DFT results

Compound  Case  Theory  Remark  Impurity segregation energy with respect to the substitutional position in bulk Ru (negative = attractive) [eV]
Y in hcp Ru at the symmetric tilt grain boundary with boundary plane (10-12) and rotation axis [1-210]  solute swapped for a Ru atom 1.9 Å from the plane of the boundary, one per 0.69 nm² of boundary area  r2SCAN meta-GGA  this method missed its lab check  -0.28